the transition state for diffusion of B into the Al/Ni-terminated NiAl(110) surface, 1.4 B atoms/nm², between its most stable site up to 2.15 Å deep and that 2.15 to 4.3 Å deep / rev-vdW-DF2 / vibrational wavenumber of B in the frozen host (lower of two modes normal to the path) 581 1/cm / vibrational wavenumber of B in the frozen host (upper of two modes normal to the path) 795 1/cm
cubic Y2O3 [Ia-3], Ni on Y's site, in its lowest form at each charge / HSE (remark: the supercell may bias an open shell's anisotropy; not checked against measurements) / formation energy change ΔE_form of the defect in charge state 0 for a -1.5% hydrostatic change in cell volume -191 meV / formation energy change ΔE_form of the defect in charge state 0 for a +1.5% hydrostatic change in cell volume 175 meV / formation energy shift for q = 0 under -2% in-plane biaxial strain on (001), energetically preferred orientation -326 meV / formation energy shift for q = 0 under +2% in-plane biaxial strain on (001), energetically preferred orientation 118 meV / formation enthalpy change of the defect in charge state 0 with uniaxial loading along [110] to -1% strain, preferred orientation -116 meV / formation enthalpy change of the defect in charge state 0 with uniaxial loading along [110] to +1% strain, preferred orientation 6 meV
isolated He⁰–Ar⁰ atom pair, lowest electronic state found, head-on collision, vs. center-of-mass energy / scalar-relativistic MP2 (remark: the same calculation in r2SCAN missed its lab check on noble gases' repulsion below 80 eV) / minimum interatomic separation R_min in a collision at 1000 eV 0.1906 angstrom / minimum interatomic separation R_min in a collision at 3000 eV 0.0963 angstrom
B-doped polar orthorhombic ZrO2 (Pca2₁) with B on 6.25% of cation sites and charge-compensating vacancies on 1.56% of O sites, zero external stress, one Zr30B2O63 SQS supercell, one domain, index 1 for the long axis and 3 for the polar axis, pointing along P relative to fluorite / LDA (remark: not checked against measurements) / piezoelectric stress constant e33 -0.77 C/m² / piezoelectric stress constant e31 -0.53 C/m² / piezoelectric stress constant e32 -1.23 C/m² / piezoelectric stress constant e15 -0.06 C/m² / piezoelectric stress constant e24 0.69 C/m²
SiMe3Cl adsorbed on AlN(0001), with NH2 on three in four of the top Al atoms and NH3 on the rest, not dissociated, surface concentration 1.00E14 cm-2 / r2SCAN+rVV10 (remark: the slab has an unscreened polarization field) / shortest nonbonded Cl···H distance between adsorbate Cl and surface H 2.82 angstrom / largest Si-Cl bond length change, adsorbed minus free molecule 0.013 angstrom
amorphous Si3N4 with 4.3 NH2 and 4.3 NH per nm², carrying the product of Mo(PhEt)2 → Mo(PhEt)* + PhEt, reaction Mo(PhEt)* + H2 → MoH(PhEt·H)*, 1.16 nm² cell / r2SCAN+rVV10 (remark: not checked against measurements; a higher saddle may lie on the way; a lower path may exist; its edge-sharing tetrahedra may be unusually reactive; one patch of a glass that a learned potential made; other bonds change too; the precursor's own reaction is doubtful; the reference surface relaxed to a lower form; the slab has a lower form) / ETS − E(separated reactants) 1.68 eV / largest Ea from a path minimum 2.08 eV
the gas-phase reaction V(iPr)4 → VH(iPr)3 + propene / ωB97M-V//PBE0-D3(BJ) (remark: not checked against measurements) / reaction enthalpy at 298 K 109.7 kJ/mol / reaction Gibbs free energy at 298 K and 1 bar 59 kJ/mol / reaction Gibbs free energy at 500 K and 1 bar 23 kJ/mol / reaction Gibbs free energy at 700 K and 1 bar -14 kJ/mol
C at the Σ5 [001] symmetric tilt grain boundary with (310) boundary plane in fcc Rh, solute in interstitial positions, 1.09 per nm² of boundary area / PBEsol + Landauer transport (remark: the same calculation in r2SCAN missed its lab check on pure metals' clean boundaries; may not be converged) / change in specific resistance relative to the clean grain boundary -0.002 fΩ m² / Sharvin-corrected specific resistance 0.542 fΩ m² / average electron reflection coefficient 56.0 % / Landauer conductance per unit area 1.034 ×10¹⁵ S/m²
otherwise adsorbate-free Si0.5Ge0.5(001)-2×1, reaction H* + H* → H2(g) (recombinative desorption) at the two atoms of one dimer (Si-H and Si-H), lateral cell area of 2.46 nm² / r2SCAN+rVV10 (remark: this method missed its lab check on barriers; one random arrangement of the alloy) / Ea 2.47 eV / Eb,rev referenced to the adsorbed products 0.49 eV
adsorbed rhenium cluster of 3 atoms on single-layer WSe2, lowest-energy isomer identified, without surface reaction / rev-vdW-DF2 (remark: the same calculation in r2SCAN+rVV10 missed its lab check; rests on an intact structure that is metastable against reacting with the surface) / Eb = [n E_adatom/slab − E_cluster/slab − (n − 1) E_slab]/n 2.74 eV / detachment energy of one atom to an isolated adatom 4.12 eV / formation energy per atom with respect to bulk metal 4.40 eV / average binding energy per atom of the supported cluster, free-atom reference (positive = bound) 3.68 eV
a-HfO2 with OH coverage of 6.7 nm⁻², C atom (bonded to 3 H and C) of intact adsorbed EtI, surface coverage 0.84 nm⁻² / PBEsol ΔSCF on r2SCAN+rVV10 geometries (remark: not checked against measurements; one small patch, and a learned potential made the glass) / core-level C 1s binding-energy shift (relative to C bonded to 3 H and C in gaseous EtI) -1.29 eV
Lu- and Ta-codoped o-Hf0.5Zr0.5O2 (Pca2₁), Lu at 6.25% and Ta at 6.25% of the cation sublattice, zero pressure, one Hf14Zr14Lu2Ta2O64 SQS / r2SCAN+rVV10 (remark: not checked against measurements) / a 5.250 angstrom / cell parameter b 5.042 angstrom / unit-cell edge c 5.065 angstrom
pyridine adsorbed on hydroxylated anatase TiO2(001), with 4.7 terminal OH per nm², coverage 0.78 per nm², intact / HSE06-D3//r2SCAN+rVV10 (remark: not checked against measurements; the real surface's reconstruction is left out) / energy of adsorption, negative when adsorption is favorable -1.08 eV
gas-phase dissociative electron attachment e⁻ + GaMe2(OMe) → GaMe2 + OCH3⁻ / PBE0-D3(BJ)//ωB97X-D3(BJ) (remark: not checked against measurements) / thermochemical threshold Eth(0 K) 2.48 eV
adsorbed-state dissociation Cu(CF3C(O)CC(CF3)O)* → Cu* + CF3C(O)CC(CF3)O* on θ-CuAl2(001) terminated by Al / r2SCAN+rVV10//rev-vdW-DF2 (remark: the same calculation in rev-vdW-DF2 missed its lab check) / activation energy from the adsorbed reactant 0.50 eV
fcc Cu symmetric tilt Σ5 (210)/[001] GB with Al solute, solute concentration at the boundary of 1 atom/0.86 nm² / GGA-PBEsol (remark: only its sign in r2SCAN was checked against measurements) / Rice-Wang embrittlement energy per solute atom, signed negative for embrittlers and positive for cohesion enhancers, solute not redistributed after cleavage 0.15 eV
monocation [Ni(H2NSO3)(H2O)5]⁺ in water solution, octahedral, triplet, ligand bound by 1 amide N; ligand, in any protonation state: sulfamate / ωB97M-V/SMD//B3LYP-D4 with no outer waters (remark: a structure keeps a stray imaginary mode) / HOMO energy level (E_HOMO) -10.586 eV / energy of the lowest unoccupied molecular orbital (which may be diffuse) 0.442 eV / implicit-solvent free energy of solvation -467.0 kJ/mol / magnitude of the dipole moment with the center of mass as origin 25.27 D
a-MoO3 with 4.1 OH/nm² (Mo native oxide model), reaction Ru(C6H6)(chd) → C12H13Ru* + H* (by C-H scission; Ru(C6H6)(chd) = (benzene)(1,3-cyclohexadiene)ruthenium), 1.46 nm² slab cell, gas phase at 10 Pa / transition-state theory on r2SCAN+rVV10 (remark: this method missed its lab check on sticking probabilities; a by-product's leaving isn't counted; a lower path may exist; an upper limit; its electronic state is in doubt; one patch of a glass that a learned potential made; the product can fall back, so it assumes a further step that takes 1 s; with estimated vibrations) / log10 of the net rate per site in s⁻¹ at 150 °C, ignoring competing reactions -8.9 / log10 of the net rate per site in s⁻¹ at 250 °C, ignoring competing reactions -7.4 / log10 of the net rate per site in s⁻¹ at 350 °C, ignoring competing reactions -7.0 / log10 of the net rate per site in s⁻¹ at 450 °C, ignoring competing reactions -8.1
amorphous multicomponent oxide with In, Ga and Zn cations in a mole ratio of 1:3:6, O atom (bonded to 2 Ga and 1 Zn at 1.82 to 1.95 Å), no defects, quench #4 / LAK on r2SCAN geometries (remark: such values missed their lab check; a learned potential made the glass) / electric quadrupole coupling constant C_Q of the O-17 nucleus 5.25 MHz
Sc5Si3 [P63/mcm] / r2SCAN+rVV10//rev-vdW-DF2 (remark: counts from a magnetic state of an element, which rev-vdW-DF2 finds nonmagnetic) / harmonic formation enthalpy at 298 K -0.838 eV atom⁻¹
amorphous InGaZnO4 of low density (5.53 g/cm³), Ga atom (bonded to 4 O; 3.61 Å from the defect) at interstitial H (charge -1; as a hydroxyl; nearest metals Zn at 2.4 Å, Zn at 2.5 Å, Zn at 2.6 Å, In at 3.3 Å and Ga at 3.4 Å) / r²SCAN (remark: not checked against measurements; a learned potential made the glass; it may ionize in a larger cell; metals trap two of the electrons, and in HSE06 such forms are almost never as stable as charge +1; includes a lasting rearrangement of the glass; without the cell's charged background, about 0.2 eV higher per unit of positive charge; with the core hole its sign may differ) / initial-state gallium 1s core-electron binding energy minus its mean value in the film without defects 0.04 eV / initial-state Ga 1s core-level binding energy shift relative to the same atom in the defect-free structure 0.03 eV
an isolated pair of neutral Cu and Hf atoms, lowest electronic state found, head-on collision, by centre-of-mass energy / scalar-relativistic PBE0 (remark: not checked against measurements) / minimum interatomic separation R_min in a collision at 300 eV 0.854 angstrom / minimum interatomic separation R_min in a collision at 1000 eV 0.646 angstrom / minimum interatomic separation R_min in a collision at 3000 eV 0.4715 angstrom
gas-phase ion-pair formation e⁻ + NMe2 → NMe⁺ (rearranged) + CH3⁻ + e⁻, parent molecule: dimethylaminyl radical / B2GP-PLYP-D3(BJ)//ωB97X-D3(BJ) (remark: not checked against measurements) / thermochemical threshold Eth(0 K) 10.63 eV
the gas-phase dissociative ionization e⁻ + SiH2(NMe2)2 → SiH2(NMe2)⁺ + NMe2 + 2 e⁻ / r2SCAN-D4//ωB97X-D3(BJ) (remark: not checked against measurements) / thermochemical threshold Eth(0 K) 10.00 eV